Formula	Symmetry	Theory	Result
BeBr2·H2O	Cmc2_1	r²SCAN+rVV10 shifted to the HSE06 gap	onset of direct absorption at 1 per μm 6.08 eV; calculated onset above band gap 0.48 eV; onset of direct absorption at 10 per μm 6.66 eV; direct absorption at 589 nm 0.00 per μm; efficiency of an ideal solar cell 0.5 μm thick by direct absorption 0.0 %
C6H7ClINO4	P-1	r²SCAN+rVV10	energy above hull 599 meV/atom; cohesive energy 4.19 eV/atom; density 2.36 g/cm³; formation energy with spin-orbit coupling -0.113 eV/atom
LiAuCl4	C2/c	HSE06	calculated band gap 2.6 eV
ordered BaIn0.5Al3.5	P-4m2	r2SCAN	nearest neighbours (Al–Al) 2.68 Å; nearest neighbours (In–Al) 2.79 Å; nearest neighbours (Ba–Al) 3.54 Å